First-principles data

Within SevenNet-l3i5 (machine-learned potential), Ti6IrPd intermetallic (Pm-3) is found to have a bulk elastic modulus of 161 GPa.

Mg2CdZnS4 (magnesium cadmium zinc sulfide) (P1) was studied in PET-OMat-S (machine-learned potential), where its bulk elastic modulus equals 57 GPa.

Ge1 Ir2 Ni2 Si1 (P4mm) was studied in GGA-PBEsol, where its bulk elastic modulus equals 248 GPa.

PdFe8Pt3 intermetallic (P2/m) was studied in GGA-PBEsol, where its bulk elastic modulus equals 196 GPa.

In4 S1 Se2 Te1 (P3m1) was studied in SevenNet-l3i5+D3(BJ) (machine-learned potential), where its bulk elastic modulus equals 26 GPa.

FeAl6Ge2 (iron aluminum germanide) (P-62m) was studied in MACE-MPA-0 (machine-learned potential), where its bulk elastic modulus equals 84 GPa.

Within r²SCAN, NiAl2 intermetallic (Fm-3m) (on the lattice of PdAl2) is found to have a bulk elastic modulus of 64 GPa.

Li3BiO4 (I-43m) was studied in r²SCAN, where its bulk elastic modulus equals 90 GPa.

YCr4Cu3O12 (yttrium chromium copper oxide) (Im-3) was studied in SevenNet-l3i5 (machine-learned potential), where its bulk elastic modulus equals 195 GPa.

Within WC, LiCu3 intermetallic (Pm-3m) is found to have a bulk elastic modulus of 114 GPa.

BaRuO4 (barium ruthenium oxide) (I4_1/amd) was studied in SevenNet-l3i5 (machine-learned potential), where its bulk elastic modulus equals 46 GPa.

Within r²SCAN, ZrSi2 (Cmcm) is found to have a bulk elastic modulus of 130 GPa.

Within PET-OMat-S (machine-learned potential), K4PtP2 (potassium platinum phosphide) (R-3m) is found to have a bulk elastic modulus of 17 GPa.

Within PET-OMat-S (machine-learned potential), HfFe4Ag intermetallic (F-43m) is found to have a bulk elastic modulus of 112 GPa.

Br6 Hg3 Se2 Sn1 (C2/m) was studied in PET-MAD-S 1.6 (machine-learned potential), where its bulk elastic modulus equals 22 GPa.

Within PET-OMat-S (machine-learned potential), RuNi7Si8 (ruthenium nickel silicide) (Cm) is found to have a bulk elastic modulus of 169 GPa.